Simulation summary

AlAs4Ga3 (space group Amm2)
functional: PET-OMat-S (machine-learned potential)
remark: without LO-TO splitting
ω_max(Γ): 349 cm^-1

MgO3Zn2 (space group P3m1), (10-10) biaxial strain, ε = +3%
functional: rigid-ion Morse (force field)
ΔE vs. the undeformed cell: 9.699 meV atom⁻¹
half-trace of the in-plane stress tensor (compression negative): 4.486 GPa

HfO9Sn2Sr3 (space group P4/mmm)
functional: HSE06@PBE
calculated energy gap: 3.7 eV

C3Li2Sn2 (space group R3m), (0001) biaxial strain, ε = +0.8%
functional: PBEsol
relative change in the (0001) interplanar spacing: -0.403 %